First-principles data

Within rigid-ion Morse (force field), hexagonal barium germanate [P6_3/mmc, no. 194] is found to have an atomic volume of 14.7 Å³ per atom.
orthorhombic VCu3Se2S2 [Cmm2, no. 35] ((010)-plane biaxial strain: -2.4%) was studied in DFT (PBE), where its effective mass of electrons equals 1.47 m_e.